{"compound": "triclinic Fe2PbP4O14", "space_group": "P-1", "system": "neutral V_O (site 5 of 7), 42 atoms/cell", "method": "HSE06", "remark": "not the ground state", "theoretical largest Eg near the Fermi energy [eV]": 2.428, "theoretical E_gap (HOMO-LUMO) [eV]": 2.428, "M_tot per cell [μ_B]": 20, "maximum spin magnetic moment on a single atom [μ_B]": 4.245}
{"compound": "tetragonal Al2GaP2As", "space_group": "I-4m2", "system": "Pb_Al, 10% Pb doping", "method": "HSE06", "theoretical largest Eg near the Fermi energy [eV]": 1.281, "theoretical E_gap (HOMO-LUMO) [eV]": 0.486, "M_tot per cell [μ_B]": 1, "maximum spin magnetic moment on a single atom [μ_B]": 0.111}